First-principles data

Formula, System, Method, Remark, Result
exchange reaction TiI₄(g) + BCl₃(g) → TiClI₃(g) + BCl₂I(g), -, PBE0-D3(BJ)//ωB97X-D3(BJ), not checked against measurements, enthalpy change at 298 K from the separated reactants to the singlet activated complex of step 2 of 2 46.3 kJ/mol
gas-phase protolysis CoCp2 + HI → CoCpI + CpH, -, r²SCAN-D4//ωB97X-D3(BJ), the same calculation in ωB97M-V missed its lab check on activation energies, "transition-state enthalpy at 298 K (relative to the separated reactants, doublet path, step 1 of 2) 19.1 kJ/mol"
exchange reaction WF₆(g) + AlCl₃(g) → WClF₅(g) + AlCl₂F(g), -, PW6B95-D3(BJ)//ωB97X-D3(BJ), not checked against measurements; a lower saddle may exist, enthalpy change at 298 K from the separated reactants to the singlet activated complex of step 1 of 2 4.7 kJ/mol
gas-phase ligand exchange MoO2Cl2 + Al(N(CH3)2)3 → MoO2(N(CH3)2)Cl + Al(N(CH3)2)2Cl, -, PW6B95-D3(BJ)//ωB97X-D3(BJ), not checked against measurements, enthalpy change at 298 K from the separated reactants to the singlet activated complex of step 1 of 2 -60.0 kJ/mol
the gas-phase ligand exchange GeCl4 + AlH3 → GeHCl3 + AlH2Cl, -, ωB97M-V//ωB97X-D3(BJ), "not checked against measurements; part of the path wasn't followed, so the barrier may be higher", activation enthalpy ΔH‡ at 298 K relative to separated reactants (singlet pathway) -9.6 kJ/mol
gas-phase ligand exchange RhCp(CO)2 + AlCl3 → RhCl(CO)2 + AlCpCl2, -, ωB97M-V//ωB97X-D3(BJ), not checked against measurements, enthalpy change at 298 K from the separated reactants to the singlet activated complex of step 1 of 2 13.7 kJ/mol
oxidative addition Ni(CO)₃(g) + HI(g) → NiHI(CO)₃(g), -, CCSD(T)//ωB97X-D3(BJ), "the same calculation in ωB97M-V missed its lab check on activation energies; one step's saddle wasn't found in DFT; its basis overbinds saddles with such heavy atoms, so the barrier is probably too low", enthalpy change at 298 K from the separated reactants to the singlet activated complex of step 2 of 2 -5.9 kJ/mol
oxidative addition PtCl₂(CO)(g) + SiH₄(g) → PtH(SiH₃)Cl₂(CO)(g), -, PBE0-D3(BJ)//ωB97X-D3(BJ), "the same calculation in ωB97M-V missed its lab check on activation energies; part of the path wasn't followed, so the barrier may be higher", enthalpy change at 298 K from the separated reactants to the singlet activated complex of step 2 of 2 -94.4 kJ/mol
gas-phase silyl group transfer between Pt(CH₃)₂(CO)₂ and SiH₄ producing Pt(SiH₃)(CH₃)(CO)₂ and CH₄, -, r²SCAN-D4//ωB97X-D3(BJ), not checked against measurements, enthalpy change at 298 K from the separated reactants to the singlet activated complex of step 2 of 2 85.8 kJ/mol
gas-phase ligand exchange Ir(acac)(CO)2 + SiH(CH3)3 → IrH(CO)2 + Si(CH3)3(OC(CH3)(CHC(CH3)(O))), acac: acetylacetonate, PW6B95-D3(BJ)//ωB97X-D3(BJ), not checked against measurements, enthalpy change at 298 K from the separated reactants to the singlet activated complex of step 1 of 2 72.7 kJ/mol
gas-phase ligand exchange Ir(CH2CHCHCH2)Cp + AlH3 → IrH(CH2CHCHCH2) + AlH2Cp, -, r²SCAN-D4//ωB97X-D3(BJ), not checked against measurements; one step's saddle wasn't found in DFT, enthalpy change at 298 K from the separated reactants to the singlet activated complex of step 1 of 2 17.3 kJ/mol
gas-phase ligand exchange Pt(CH3)2(cod) + AlCl3 → Pt(CH3)(cod)Cl + Al(CH3)Cl2, "cod: 1,5-cyclooctadiene", r²SCAN-D4//ωB97X-D3(BJ), "not checked against measurements; the saddle lies below the separated products; part of the path wasn't followed, so the barrier may be higher", activation enthalpy ΔH‡ at 298 K relative to separated reactants (singlet pathway) -59.5 kJ/mol
exchange reaction CrO₂Cl₂(g) + BH₃(g) → CrH(O)₂Cl(g) + BH₂Cl(g), -, r²SCAN-D4//ωB97X-D3(BJ), not checked against measurements, enthalpy change at 298 K from the separated reactants to the singlet activated complex of step 1 of 2 -20.0 kJ/mol
gas-phase silylation Pt(acac)2 + SiH4 → Pt(SiH3)(acac) + Hacac, "Hacac: acetylacetone (enol), acac: acetylacetonate", PW6B95-D3(BJ)//ωB97X-D3(BJ), not checked against measurements; a far lower saddle may exist, enthalpy change at 298 K from the separated reactants to the singlet activated complex of step 2 of 2 54.3 kJ/mol
gas-phase reaction Ru(C2H5)Cp(CO)2 + SiH(OSiH3)3 → RuHCp(CO)2 + Si(OSiH3)3(CH2CH3), second reactant: a molecular model of a hydride; surface modeled: silica, PW6B95-D3(BJ)//ωB97X-D3(BJ), "not checked against measurements; DFT didn't confirm the whole path; part of the path wasn't followed, so the barrier may be higher", activation enthalpy ΔH‡ at 298 K relative to separated reactants (singlet pathway) 175.3 kJ/mol
the gas-phase ligand exchange TaCl5 + Al(C2H5)3 → Ta(C2H5)Cl4 + Al(C2H5)2Cl, -, r²SCAN-D4//ωB97X-D3(BJ), not checked against measurements, enthalpy change at 298 K from the separated reactants to the singlet activated complex of step 2 of 2 -59.4 kJ/mol
gas-phase reaction Ru(C2H5)Cp(CO)2 + cyclo[CH2SiH2CH2SiH2] → Ru(CH2SiH2CH2SiH2CH2CH3)Cp(CO)2, second reactant: a molecular model of a carbosilane ring of two Si; surface modeled: a low-k organosilicate, ωB97M-V//ωB97X-D3(BJ), "not checked against measurements; part of the path wasn't followed, so the barrier may be higher", enthalpy change at 298 K from the separated reactants to the singlet activated complex of step 2 of 2 179.0 kJ/mol
gas-phase ligand exchange Ru(Me-amd)2(CO)2 + Al(CH3)3 → Ru(Me-amd)(CH3)(CO)2 + Al(Me-amd)(CH3)2, "Me-amd: N,N'-dimethylacetamidinate", ωB97M-V//ωB97X-D3(BJ), not checked against measurements, enthalpy change at 298 K from the separated reactants to the singlet activated complex of step 2 of 2 -85.9 kJ/mol
exchange reaction MoOF₄(g) + Al(CH₃)₃(g) → MoO(CH₃)F₃(g) + Al(CH₃)₂F(g), -, ωB97M-V//ωB97X-D3(BJ), not checked against measurements, enthalpy change at 298 K from the separated reactants to the singlet activated complex of step 2 of 2 -60.0 kJ/mol
exchange reaction MoO₂Cl₂(g) + AlH₃(g) → MoH(O)₂Cl(g) + AlH₂Cl(g), -, CCSD(T)//ωB97X-D3(BJ), "not checked against measurements; its basis overbinds saddles with such heavy atoms, so the barrier is probably too low", enthalpy change at 298 K from the separated reactants to the singlet activated complex of step 2 of 2 -56.6 kJ/mol
formation of Mo(BCl₂O)Cl₅ from MoOCl₄ and BCl₃ via gas-phase addition, -, ωB97M-V//ωB97X-D3(BJ), not checked against measurements, enthalpy change at 298 K from the separated reactants to the singlet activated complex of step 2 of 2 54.0 kJ/mol
exchange reaction MoOCl₄(g) + AlI₃(g) → MoOCl₃I(g) + AlClI₂(g), -, PBE0-D3(BJ)//ωB97X-D3(BJ), "not checked against measurements; the saddle lies below the separated products; part of the path wasn't followed, so the barrier may be higher", activation enthalpy ΔH‡ at 298 K relative to separated reactants (singlet pathway) -45.4 kJ/mol
the gas-phase oxidative addition Ru(C6H6) + H2 → RuH2(C6H6), -, ωB97M-V//ωB97X-D3(BJ) (ωB97X-V for some structures), this method missed its lab check on activation energies; DFT didn't confirm the whole path, H(TS) − H(separated reactants) at 298 K for triplet step 2 of 2 -53.4 kJ/mol
the gas-phase silylation Ir(C2H4)2Cp + SiH4 → Ir(C2H4)2(SiH3) + CpH, -, PW6B95-D3(BJ)//ωB97X-D3(BJ), not checked against measurements, enthalpy change at 298 K from the separated reactants to the singlet activated complex of step 1 of 2 100.2 kJ/mol
the gas-phase reaction MoO2Br2 + SiH3OSiOSiH3 → MoO2(SiBr(OSiH3)2)Br, "second reactant: a molecular model of a twofold Si, which is a silylene; surface modeled: silica", ωB97M-V//ωB97X-D3(BJ), not checked against measurements, enthalpy change at 298 K from the separated reactants to the singlet activated complex of step 2 of 2 -113.6 kJ/mol
exchange reaction WO₂Cl₂(g) + AlH₃(g) → WH(O)₂Cl(g) + AlH₂Cl(g), -, CCSD(T)//ωB97X-D3(BJ), "not checked against measurements; its basis overbinds saddles with such heavy atoms, so the barrier is probably too low", enthalpy change at 298 K from the separated reactants to the singlet activated complex of step 2 of 2 -85.7 kJ/mol
exchange reaction RhCl₃(g) + BH₃(g) → RhHCl₂(g) + BH₂Cl(g), -, ωB97M-V//ωB97X-D3(BJ), "not checked against measurements; a ground state's spin is unsure; part of the path wasn't followed, so the barrier may be higher", enthalpy change at 298 K from the separated reactants to the singlet activated complex of step 1 of 2 -128.4 kJ/mol
the gas-phase reaction SiCl(CH3)3 + Si(NH2)(OSiH3)3 → Si(CH3)3(NHSi(OSiH3)3) + HCl, second reactant: a molecular model of an amino group on oxide; surface modeled: silicon oxynitride, PW6B95-D3(BJ)//ωB97X-D3(BJ), not checked against measurements, enthalpy change at 298 K from the separated reactants to the singlet activated complex of step 1 of 2 67.3 kJ/mol
oxidative addition RhCl(PF₃)₂(g) + H₂(g) → RhH₂Cl(PF₃)₂(g), -, CCSD(T)//ωB97X-D3(BJ), "the same calculation in ωB97M-V missed its lab check on activation energies; its basis overbinds saddles with such heavy atoms, so the barrier is probably too low", enthalpy change at 298 K from the separated reactants to the singlet activated complex of step 2 of 2 -42.4 kJ/mol
formation of W(HCOO)(OH)Cl₂ from WO₂Cl₂ and HCHO via gas-phase addition, -, CCSD(T)//ωB97X-D3(BJ), "not checked against measurements; strong spin-orbit coupling is left out; its basis overbinds saddles with such heavy atoms, so the barrier is probably too low", enthalpy change at 298 K from the separated reactants to the singlet activated complex of step 2 of 2 206.6 kJ/mol
the gas-phase reaction HN(CH3)2 + Si(OH)(OSiH3)3 → H2O + Si(OSiH3)3(N(CH3)2), second reactant: a molecular model of a lone silanol; surface modeled: silica, PBE0-D3(BJ)//ωB97X-D3(BJ), not checked against measurements, enthalpy change at 298 K from the separated reactants to the singlet activated complex of step 2 of 2 67.4 kJ/mol
vapor-phase conversion of PtCl₂(CO) and N₂O to PtOCl₂(CO) and N₂ via oxygen transfer, -, CCSD(T)//ωB97X-D3(BJ), "the same calculation in ωB97M-V missed its lab check on activation energies; a large T1 diagnostic; strong spin-orbit coupling is left out; its basis overbinds saddles with such heavy atoms, so the barrier is probably too low", H(TS) − H(separated reactants) at 298 K for triplet step 2 of 2 186.7 kJ/mol